Simulation summary

* copper substituting for gallium near the interface of amorphous SiO2 on amorphous InGaZnO4, 2.8 Å into the a-InGaZnO4 from interface 1: HSE06 (remark: one site in one model; a metastable level; involves a charge at which the stack's own anions bond to each other) E(+1/0) − E_V, with E_V of amorphous InGaZnO4 1.42 eV